DFT results

Compound, Symmetry, Case, Theory, Remark, Substitutional energy [eV]
GaAl2N2As, P3m1, "Hg substituting for Al (site 3 of 4), 1 in 16", r2SCAN+D4, doubtful, 3.49
Sr2Zn3InAl4, "C222, no. 21", "Ga on the Zn site (4-fold site), 1-in-9 replacement", BEEF-vdW, doubtful: it includes the strain energy of another functional's geometry, -0.12
scheelite-type lanthanum arsenate, -, "Ge on the As site, 1-in-4 replacement", r2SCAN+rVV10, -, 1.39
Nb4VC5, C2/m, "B substituting for C (next to 4 Nb and 2 V), 1 in 15", DFT (r2SCAN), -, 0.13
In2SbSe, "P4/mmm, no. 123", "Sn on the In site (next to 2 Sb and 4 Se), 1-in-16 replacement", hybrid DFT (HSE06), doubtful, 0.23
W3MoCrN5, P3m1, "Sn substituting for Mo, 1 in 4", SevenNet-0 (machine-learned potential), -, 2.61
Cd4Se3Te, Pm, "P substituting for Se (site 3 of 3), 1 in 12", hybrid DFT (HSE06), doubtful: it includes the strain energy of another functional's geometry, 2.57
rock-salt ScS, Fm-3m, "Hf substituting for Sc, 1 in 16", hybrid DFT (HSE06), -, 1.55